Task: estimate the transition-state theory on ωB97M-V//r²SCAN+rVV10 result for tricarbonyl(trimethylenemethane)ruthenium adsorbed on a full inhibitor layer of phenol (bound by phenol + OH* → C6H5O* + H2O; 4.1 per nm²) on amorphous SiO$_2$ with 4.1×10¹⁴ OH/cm² (1.45 nm² cell, gas at 10 Pa) (remark: not checked against measurements; one patch of a glass that a learned potential made; the slab has a lower form; with estimated vibrations).
Answer: log10 of the equilibrium fractional coverage by the intact molecule, ignoring reactions (250 °C) -8.3

Task: estimate the optB88-vdW//r²SCAN+rVV10 result for the reaction HfCl4 → HfCl3* + Cl* at a full inhibitor layer of butanethiol (bound by BuSH → C4H9S* + ½ H2; 5.3 per nm²) on O-precovered W(110) (θ = 0.5 ML, threefold hollows, 2×1 structure) (1.70 nm² cell) (remark: not checked against measurements; from a constrained structure, not a true saddle).
Answer: transition-state energy (relative to the separated reactants) 4.34 eV and activation barrier (from the adsorbed state) 4.85 eV

Q: What does r²SCAN+rVV10 give for the reaction C7H18NO3Si* + H* → C7H19NO3Si at a full inhibitor layer of (3-aminopropyl)triethoxysilane (bound by APTES + H* → SiC7H18NO2* + C2H6O; 0.9 per nm²) on amorphous Al$_2$O$_3$ with 7.2×10¹⁴ OH/cm² (1.11 nm² cell) (remark: one patch of a glass that a learned potential made; the slab has a lower form)?
A: The Bader charge of the reacting H atom at the transition state is 0.64 e and the Bader charge of the reacting N atom at the transition state is -1.19 e.

Task: estimate the ωB97M-V//r²SCAN+rVV10 result for the reaction O-H* + ZrCp(NMe2)3 → O-Zr(C5H5)(NMe2)2* + HNMe2 (ZrCp(NMe2)3 = (cyclopentadienyl)tris(dimethylamido)zirconium) at a full inhibitor layer of (dimethylamino)trimethylsilane (bound by SiMe3(NMe2) + H* → SiC3H9* + C2H7N; 2.5 per nm²), less one molecule per cell, on amorphous HfO$_2$ with 6.7×10¹⁴ OH/cm² (1.19 nm² cell) (remark: not checked against measurements; a higher saddle may lie on the way; an unconfirmed saddle; one patch of a glass that a learned potential made).
Answer: transition-state energy (relative to the separated reactants) -0.74 eV and activation barrier (from the adsorbed state) 0.55 eV